Calculated properties

Within r²SCAN, BaMnP2Se8 [P-3] is found to have a net magnetic moment of 0.2 μB per atom.